Calculated properties

crystal & space group & case & method & remark & result \\
\hline
AgZn$_4$ & Immm, #71 & - & r2SCAN meta-GGA & - & density of states within about 0.2 eV of the Fermi level 0.234 states/eV per atom \\
Hf3NbN4 & R-3m & (11-20) surface, 4.7 Å film & HISS & - & density of states within about 0.2 eV of the Fermi level 0.595 states/eV per atom \\
HfPTe & Immm, #71 & - & HSEsol & - & density of states within about 0.2 eV of the Fermi level 0.068 states/eV per atom \\
MgAu$_5$Cu$_4$ & P4/mmm, #123 & (101) surface, 12.4 Å film & r2SCAN meta-GGA & - & density of states within about 0.2 eV of the Fermi level 0.320 states/eV per atom \\
YbPb$_3$ & Pm$\bar{3}$m, #221 & (111) surface, 11.1 Å film & DFT (PBEsol) & doubtful & density of states within about 0.2 eV of the Fermi level 0.754 states/eV per atom \\
Hf$_4$AuC$_2$P & P$\bar{6}$m2, #187 & (11$\bar{2}$0) surface, 5.0 Å film & HSE06 hybrid DFT & - & density of states within about 0.2 eV of the Fermi level 0.437 states/eV per atom \\
Zr$_2$GaC MAX phase & - & (11$\bar{2}$0) surface, 8.2 Å film & EV93 & - & density of states within about 0.2 eV of the Fermi level 0.710 states/eV per atom \\
NbPt$_2$ & I4/mmm, #139 & (110) surface, 11.9 Å film & r2SCAN+rVV10+SOC & - & density of states within about 0.2 eV of the Fermi level 0.531 states/eV per atom \\
MgFeIr$_2$ & Fm$\bar{3}$m, #225 & (110) surface, 4.3 Å film & PBEsol+SOC & - & density of states within about 0.2 eV of the Fermi level 1.059 states/eV per atom; largest spin moment on one atom 2.342 μB; largest orbital moment on one atom, in size 0.130 μB \\
Mg$_3$Y$_3$Pt$_2$Al & P$\bar{6}$2m, #189 & - & r2SCAN+SOC & - & density of states within about 0.2 eV of the Fermi level 0.636 states/eV per atom \\
Hg$_2$NbF$_6$ & P$\bar{3}$1m, #162 & (10$\bar{1}$0) surface, 17.3 Å film & r2SCAN meta-GGA & - & density of states within about 0.2 eV of the Fermi level 0.104 states/eV per atom \\
Fe$_3$RhCo$_2$ & P4/mmm, #123 & (110) surface, 4.0 Å film & DFT (PBEsol) & - & density of states within about 0.2 eV of the Fermi level 0.777 states/eV per atom; spin polarisation near the Fermi level -39.51 %; largest spin moment on one atom 3.004 μB \\
CaPdAlSi2 & I-4m2 & - & HSE06 hybrid DFT & - & density of states within about 0.2 eV of the Fermi level 0.179 states/eV per atom \\
Nb$_8$Au & I4/mmm, #139 & (101) surface, 6.4 Å film & r2SCAN+SOC & - & density of states within about 0.2 eV of the Fermi level 1.039 states/eV per atom \\
Rh4Pt5 & - & (110) film, about 12 Å thick ({100} on the underlying cubic axes), with Pd for the outermost Pt & DFT (PBEsol) & - & density of states within about 0.2 eV of the Fermi level 1.952 states/eV per atom \\
TaAl$_6$ & - & (101) film, about 8 Å thick ({771} on the underlying cubic axes), with Ga for the outermost Al & DFT (PBEsol) & - & density of states within about 0.2 eV of the Fermi level 0.561 states/eV per atom \\